Calculated properties

C1 Si1 (P6₃mc, #186), C replacing Si at the C-core 90-degree Shockley partial dislocation in the basal plane, 4H polytype, Burgers vector 1/3⟨1-100⟩, line along ⟨11-20⟩, glide plane (0001), core structure: glide set, with the double-period reconstruction, one defect per 12.3 Å of line; DFT-r2SCAN (remark: this method missed its lab check in Si); dislocation binding energy for a Fermi level 0.48 eV above the valence band maximum, positive if attractive 1.01 eV; dislocation binding energy for a Fermi level 2.4 eV above the valence band maximum, positive if attractive 1.01 eV